First-principles data

formula & symmetry & theory & remark & ΔE_f [eV/atom] \\
\hline
CsHg2P & I4_1/amd & SOGGA11 & doubtful: it includes the strain energy of another functional's geometry & 0.05 \\
ReTi2S2Se4 & P3m1 & r²SCAN+D3(BJ) & - & -0.88 \\